First-principles data

compound & system & functional & remark & result \\
\hline
amorphous InGaZnO4 (a-InGaZnO4) & O atom (bonded to 2 In and 1 Zn; 1.82 Å from the defect) at interstitial H (charge -1; as a hydroxyl; nearest metals Ga at 2.5 Å, In at 2.6 Å, Zn at 2.8 Å, Zn at 2.9 Å and In at 3.1 Å) & HSE06 on r²SCAN geometries & such values missed their lab check; a learned potential made the glass; it may ionize in a larger cell; metals trap two of the electrons, and in HSE06 such forms are almost never as stable as charge +1 & nuclear quadrupole coupling constant C_Q of ¹⁷O 3.64 MHz \\
In-Ga-Zn oxide (amorphous, 1:1:2 metal atomic ratio) & O atom (bonded to 1 Ga and 2 Zn; 2.71 Å from the defect) at an O vacancy holding one H (charge -1; as H on metal; the missing O was bonded to 1 In, 1 Ga and 2 Zn; nearest metals In at 1.7 Å, In at 2.1 Å, Zn at 2.2 Å, Ga at 2.7 Å and Zn at 3.2 Å) & r2SCAN & such values missed their lab check; a learned potential made the glass; metals trap two of the electrons, and in HSE06 such forms are almost never as stable as charge +1; includes a lasting rearrangement of the glass & nuclear quadrupole coupling constant C_Q of ¹⁷O 5.33 MHz; asymmetry parameter η of the electric field gradient tensor 0.41 \\